Computed values

formula & case & method & remark & result \\
\hline
polar Pca2₁ ZrO2 containing Mg on 3.12% of cation sites together with compensating O-site vacancies on 1.56% of O sites & in-plane cell vectors of the polar phase's (001) plane scaled by -2% biaxial strain, own orientation of lowest energy, one special quasi-random Zr31MgO63 cell & HSE06 on r2SCAN+rVV10 geometries & not checked against measurements & calculated E_gap (counting any defect levels) 5.18 eV \\
Ti:ZrO2 in the antipolar Pbca phase, 3.12 cation% Ti & fully relaxed, single Zr31TiO64 SQS & HSE06 on r2SCAN+rVV10 geometries & not checked against measurements & calculated E_gap (counting any defect levels) 4.74 eV \\
antipolar orthorhombic (Pbca) ZrO2 with Y on 3.12% of the cation sites and Nb on 3.12% of the cation sites & stress-free, one quasi-random Zr30YNbO64 cell & HSE06 on r2SCAN+rVV10 geometries & not checked against measurements & calculated E_gap (counting any defect levels) 4.74 eV \\
rs-MgO (16-f.u. supercell, 4 Mg replaced with Be) & one SQS realization, (111) film biaxially strained by +1%, symmetry P1 & PBEsol & not checked against measurements; for one orientation of the dopants & calculated E_gap 4.39 eV \\
HfO2 + 18.8 at.% Er (cation basis), orthorhombic Pbca, antipolar, with 4.69% of O sites empty to balance the dopant charge & fully relaxed, single Hf26Er6O61 SQS & PBEsol & not checked against measurements; a more distorted form of the stress-free antipolar phase is lower; 4f levels left out & calculated E_gap (counting any defect levels) 3.95 eV \\
SrTiO3 perovskite & (001) film clamped to the lattice of SrNbO3, space group Ima2 & HSE06 on r2SCAN+rVV10 geometries & not checked against measurements & calculated E_gap 3.95 eV \\
Ta- and N-doped o-Hf0.5Zr0.5O2 (Pca2₁), Ta on 6.25% of cation sites and N on 3.12% of anion sites & 0 GPa, one Hf15Zr15Ta2O62N2 quasirandom supercell, spatially uniform +P to −P switching, tetragonal pathway & HSE06 on r2SCAN+rVV10 geometries & - & calculated E_gap (at the transition state) 5.19 eV \\
Ba-doped tetragonal (P42/nmc) ZrO2 with Ba on 9.38% of cation sites and compensating vacancies on 4.69% of O sites & fully relaxed, single Zr29Ba3O61 SQS & HSE06 & not checked against measurements; the tetragonal cell is distorted, and is tetragonal only on average & calculated E_gap (counting any defect levels) 5.28 eV \\
perovskite superlattice with SrTiO3 and SrSnO3 layered parallel to the (001) plane & alternating 1 and 1 cation planes, zero stress, space group P1 & DD-PBE0 on r2SCAN+rVV10 geometries & not checked against measurements; its symmetry isn't settled & calculated E_gap 4.03 eV \\
4L MoS2 with the stacking sequence AbA-CaC-AcA-CaC & site letters run upward through the stack, cations lowercase and anions uppercase & HSE06 on r2SCAN+rVV10 geometries & not checked against measurements & calculated E_gap 1.57 eV \\
La-doped polar orthorhombic (Pca2_1) ZrO2 with La on 6.25% of cation sites, compensating vacancies on 1.56% and uncompensated vacancies on 3.12% of the O sites & fully relaxed, single Zr30La2O61 SQS & HSE06 & not checked against measurements & calculated E_gap (counting any defect levels) 1.06 eV \\
Y-doped tetragonal (P42/nmc) ZrO2 with Y on 6.25% of cation sites and compensating vacancies on 1.56% of O sites & in-plane cell vectors of the polar phase's (111) plane scaled by 0% biaxial strain, own orientation of lowest energy, one special quasi-random Zr30Y2O63 cell & PBEsol & not checked against measurements & calculated E_gap (counting any defect levels) 3.98 eV \\
polar orthorhombic (Pca21) ZrO2 with Si on 6.25% of the cation sites, with the dopants filling adjacent cation planes in turn, normal to the polar phase's c axis & stress-free, Zr30Si2O64 cell, uniform polarization reversal with oxygen crossing the cation planes, through Pbcm & HSE06 on r2SCAN+rVV10 geometries & - & calculated E_gap (at the transition state) 4.81 eV \\
Ca-doped tetragonal (P42/nmc) Hf0.5Zr0.5O2 with Ca on 3.12% of cation sites and compensating vacancies on 1.56% of O sites & in-plane cell vectors of the polar phase's (111) plane scaled by +2% biaxial strain, own orientation of lowest energy, one special quasi-random Zr16Hf15CaO63 cell & HSE06 on r2SCAN+rVV10 geometries & not checked against measurements; the tetragonal cell is distorted, and is tetragonal only on average & calculated E_gap (counting any defect levels) 5.58 eV \\
tetragonal Hf0.5Zr0.5O2 in P42/nmc with La at 3.12% and Ga at 3.12% of the cation sites and O vacancies at 1.56% of the O sites for charge neutrality & fully relaxed, single Hf15Zr15LaGaO63 SQS & r²SCAN & not checked against measurements & calculated E_gap (counting any defect levels) 4.59 eV \\
layered hexagonal (held flat) GaN with B on 8.33% of the cation sites & clamped to the wurtzite phase's (0001) plane at 0% biaxial strain, one quasi-random Ga44B4N48 cell & HSE06 on r2SCAN+rVV10 geometries & this method missed its lab check & calculated E_gap (counting any defect levels) 3.54 eV \\
polar Pca2₁ Hf0.5Zr0.5O2 containing Al on 6.25% of cation sites together with compensating O-site vacancies on 1.56% of O sites & (111) film with ε_xx = ε_yy = +1% in the film plane, one Hf15Zr15Al2O63 SQS supercell, homogeneous reversal via space group Pbcm, O atoms traversing the cation planes & HSE06 on r2SCAN+rVV10 geometries & - & calculated E_gap (at the transition state) 4.92 eV \\
wurtzite-type GaN with neodymium substituted on 8.33% of the cation sites & fully relaxed, single Ga44Nd4N48 SQS & r²SCAN & the same calculation in HSE06 missed its lab check; 4f levels left out & calculated E_gap (counting any defect levels) 2.10 eV \\
layered hexagonal (held flat) GaN with Sc on 25% of the cation sites, with the dopants filling whole columns along c & stress-free, Ga36Sc12N48 cell & r2SCAN+rVV10 & the same calculation in HSE06 missed its lab check & calculated E_gap (counting any defect levels) 1.93 eV \\
wurtzite-type AlN with gadolinium substituted on 16.7% of the cation sites & fully relaxed, single Al40Gd8N48 SQS & HSE06 on r2SCAN+rVV10 geometries & this method missed its lab check; 4f levels left out & calculated E_gap (counting any defect levels) 4.45 eV \\
polar Pca2₁ Hf0.5Zr0.5O2 containing Ga on 6.25% of cation sites together with compensating O-site vacancies on 1.56% of O sites & fully relaxed, single Hf15Zr15Ga2O63 SQS & LDA & not checked against measurements & calculated E_gap (counting any defect levels) 3.59 eV \\
layered hexagonal (held flat) Al0.67Sc0.33N with Hf on 6.25% of the cation sites and compensating vacancies on 2.08% of the cation sites & stress-free, one quasi-random Al28Sc16Hf3N48 cell & HSE06 on r2SCAN+rVV10 geometries & this method missed its lab check & calculated E_gap (counting any defect levels) 2.62 eV \\
Ce-alloyed anatase TiO2 with 1 Ce on the Ti sublattice per 16 formula units & SG C2, stress = 0 & DD-PBE0 on r2SCAN+rVV10 geometries & not checked against measurements & calculated E_gap 3.46 eV \\
Gd-doped tetragonal (P42/nmc) Hf0.5Zr0.5O2 with Gd on 6.25% of cation sites and compensating vacancies on 1.56% of O sites & in-plane cell vectors of the polar phase's (001) plane scaled by -2% biaxial strain, own orientation of lowest energy, one special quasi-random Hf15Zr15Gd2O63 cell & HSE06 on r2SCAN+rVV10 geometries & not checked against measurements; 4f levels left out & calculated E_gap (counting any defect levels) 5.68 eV \\
monoclinic ZrO2 of space group P21/c doped with Al (6.25% of cation sites) and Si (3.12% of cation sites), compensated by vacancies on 1.56% of O sites & fully relaxed, single Zr29Al2SiO63 SQS & LDA & not checked against measurements & calculated E_gap (counting any defect levels) 3.61 eV \\
monoclinic P21/c ZrO2 with 6.25% cation-site Ga doping and 1.56% of O sites vacant for charge compensation & in-plane cell vectors of the polar phase's (111) plane scaled by +2% biaxial strain, own orientation of lowest energy, one special quasi-random Zr30Ga2O63 cell & HSE06 on r2SCAN+rVV10 geometries & not checked against measurements & calculated E_gap (counting any defect levels) 5.22 eV \\
TiO2 in its rutile form & (001) epi layer, imposed strain = 25% of the fully clamped value on IrO2, sp. gr. P42/mnm & PBEsol & not checked against measurements & calculated E_gap 1.85 eV \\
WSe2 monolayer covered by a parallel-oriented MoSe2 monolayer in AbA CaC registry & site order bottom to top, uppercase = anion, coherently strained layers & HSE06 on r2SCAN+rVV10 geometries & not checked against measurements & calculated E_gap 1.66 eV \\
polar Pca2₁ Hf0.5Zr0.5O2 containing Y on 6.25% of cation sites together with compensating O-site vacancies on 1.56% of O sites & (111) epitaxial film, +2% biaxial strain, alloy modeled by one Hf15Zr15Y2O63 SQS & HSE06 on r2SCAN+rVV10 geometries & not checked against measurements & calculated E_gap (counting any defect levels) 4.95 eV \\
wurtzite GaN with Y on 16.7% of the cation sites & (0001) film at +2% biaxial strain, one quasi-random Ga40Y8N48 cell, uniform polarization reversal through the layered hexagonal structure & HSE06 on r2SCAN+rVV10 geometries & - & calculated E_gap (at the transition state) 2.56 eV \\
wurtzite-type GaN with scandium substituted on 33.3% of the cation sites & (0001) film, ε_xx = ε_yy = 0%, single SQS cell (Ga32Sc16N48), lowest unconstrained switching pathway found, 48 f.u. switched & HSE06 on r2SCAN+rVV10 geometries & - & calculated E_gap (at the transition state) 3.40 eV \\
tetragonal ZrO2 in P42/nmc with Al at 12.5% and Ge at 6.25% of the cation sites and O vacancies at 3.12% of the O sites for charge neutrality & fully relaxed, single Zr26Al4Ge2O62 SQS & r²SCAN & not checked against measurements; the tetragonal cell is distorted, and is tetragonal only on average & calculated E_gap (counting any defect levels) 4.23 eV \\